Zr3RhAl3Sn2 (space group #189) by r2SCAN+D3(BJ) => density of states within about 0.2 eV of the Fermi level 0.791 states/eV per atom
PdAuIn2 (space group Fm-3m) by DFT-r2SCAN => density of states within about 0.2 eV of the Fermi level 0.236 states/eV per atom, mean Fermi velocity 12.09 10⁵ m/s, Drude plasma energy (mean over directions) 7.080 eV, resistivity times mean free path, ρλ (mean over directions) 12.33 10⁻¹⁶ Ω m²